CH2NH(ads) → CH2(ads) + NH(ads) on NiAl(100) with Al termination by optB88-vdW//rev-vdW-DF2 (remark: the same calculation in rev-vdW-DF2 missed its lab check) -> transition-state energy relative to the adsorbed reactant 1.35 eV, apparent activation barrier, referenced to the gas-phase reactant -1.54 eV
amorphous In-Ga mixed oxide with a molar In-to-Ga ratio of 2:1, O atom (bonded to 4 In; 2.88 Å from the defect) at an O vacancy holding one H (charge +1; as H on metal; the missing O was bonded to 4 In; nearest metals In at 2.0 Å, In at 2.3 Å, In at 2.4 Å, In at 2.5 Å and In at 3.3 Å) by LAK on r²SCAN geometries (remark: such values missed their lab check; a learned potential made the glass; includes a lasting rearrangement of the glass) -> ¹⁷O quadrupolar coupling constant C_Q -1.33 MHz